{"compound": "ordered Zr0.5Hf0.5Si", "space_group": "Pm, monoclinic", "method": "DFT (PBEsol)", "⟨d⟩ from the Hf site to its 7 NNs [Å]": 2.745}
{"compound": "ordered Zr0.5Hf0.5PdSi2", "space_group": "Pm, monoclinic", "method": "DFT (PBEsol)", "⟨d⟩ from the Hf site to its 7 NNs [Å]": 2.685}
{"compound": "ordered W0.75Mo0.25HfSi2", "space_group": "Pm, monoclinic", "method": "DFT (PBEsol)", "⟨d⟩ from the Hf site to its 7 NNs [Å]": 2.693}
{"compound": "ordered Zr0.5Hf0.5O2", "space_group": "P2_1, monoclinic", "method": "DFT (PBEsol)", "⟨d⟩ from the Hf site to its 7 NNs [Å]": 2.136}